MnPbO3 (R-3c, #167), at 2.5 GPa | PBEsol | density: 9.307 g/cm³ | mean distance to the nearest neighbour: 2.031 Å | mean distance from the Pb site to its 6 nearest neighbours: 2.585 Å
LaZn2SnAs (P4/nmm) | PBE | density: 6.792 g/cm³ | mean distance to the nearest neighbour: 2.762 Å | lattice constant a: 4.791 Å | lattice constant c: 9.871 Å | mean distance from the Sn site to its 5 nearest neighbours: 2.727 Å
silver gallium telluride (Ama2, #40) | PBEsol | density: 5.982 g/cm³ | mean distance to the nearest neighbour: 2.641 Å | lattice constant a: 8.849 Å | lattice constant b: 8.816 Å | lattice constant c: 12.32 Å [experiment: AgGaTe2 (chalcopyrite, I-42d): density = 6.05 g/cm³ (X-ray)]
Ni2RhAl3 (P4/mmm, #123) | PBE | density: 6.612 g/cm³ | mean distance to the nearest neighbour: 2.528 Å | lattice constant a: 2.930 Å | lattice constant c: 8.814 Å | mean distance from the Ni site to its 8 nearest neighbours: 2.516 Å
antifluorite potassium hexabromoplatinate(IV), biaxial ε_∥ = +3%, (001) plane | LDA | density: 4.931 g/cm³ | mean distance to the nearest neighbour: 2.691 Å | shortest distance from Br to its first shell of neighbours: 2.453 Å | longest distance from Br to its first shell of neighbours: 2.458 Å | strain normal to the (001) plane: -4.114 % [experiment: unstrained K2PtBr6 (Fm-3m): density = 4.66 g/cm³]
La2SSe2 (P-6m2, #187) | PBE | density: 4.425 g/cm³ | mean distance to the nearest neighbour: 2.923 Å | lattice constant a: 4.635 Å | lattice constant c: 9.437 Å | mean distance from the La site to its first shell of neighbours: 2.991 Å
ordered Mg0.75Zn0.25O (Pm-3m, #221), -0.5% [110] uniaxial strain | PBE | density: 4.319 g/cm³ | mean distance to the nearest neighbour: 2.131 Å | shortest distance from Zn to its first shell of neighbours: 2.131 Å | longest distance from Zn to its first shell of neighbours: 2.140 Å | mean transverse strain: 0.108 %
ordered KI0.5Br0.5 (P4/mmm, #123) | r2SCAN | density: 2.936 g/cm³ | mean distance to the nearest neighbour: 3.428 Å | lattice constant a: 4.849 Å | lattice constant c: 6.855 Å | mean distance from the K site to its 6 nearest neighbours: 3.428 Å
HfTaCN (Pmm2, #25) | PBEsol | density: 13.88 g/cm³ | mean distance to the nearest neighbour: 2.245 Å
Sn2Ge5C (R3m, #160) | r2SCAN | density: 5.642 g/cm³ | mean distance to the nearest neighbour: 2.352 Å | lattice constant a: 3.979 Å | lattice constant c: 39.45 Å | mean distance from the C site to its 4 nearest neighbours: 2.288 Å
BiSbSe3 (Cc, #9) | PBE | density: 6.181 g/cm³ | mean distance to the nearest neighbour: 2.717 Å | lattice constant a: 10.87 Å | lattice constant b: 7.972 Å | lattice constant c: 7.314 Å | β of the conventional cell: 105.7 °
magnesium chromate (I4_1/amd, #141) | PBEsol | density: 3.470 g/cm³ | mean distance to the nearest neighbour: 1.718 Å | lattice constant a: 6.641 Å | lattice constant c: 6.088 Å | mean distance from the Mg site to its 8 nearest neighbours: 2.255 Å
Co2PtSi6 (P-3m1, #164) | PBEsol | density: 6.550 g/cm³ | mean distance to the nearest neighbour: 2.291 Å | lattice constant a: 3.828 Å | lattice constant c: 9.618 Å | mean distance from the Pt site to its 8 nearest neighbours: 2.476 Å
ordered In0.4Ga0.6N (R3m, #160) | PBEsol | density: 6.508 g/cm³ | mean distance to the nearest neighbour: 1.991 Å | lattice constant a: 3.313 Å | lattice constant c: 40.97 Å | mean distance from the N site to its 4 nearest neighbours: 2.038 Å
cobalt monosilicide (P6_3/mmc, #194) | PBEsol | density: 6.007 g/cm³ | mean distance to the nearest neighbour: 2.296 Å | lattice constant a: 3.342 Å | lattice constant c: 4.973 Å | shortest distance from Co to another atom: 2.296 Å [experiment: CoSi (cubic, P213): density = 6.6 g/cm³]
WSbI (P-6m2, #187) | rev-vdW-DF2 | density: 9.891 g/cm³ | mean distance to the nearest neighbour: 2.809 Å | lattice constant a: 3.371 Å | lattice constant c: 14.75 Å | mean distance from the Sb site to its 3 nearest neighbours: 2.795 Å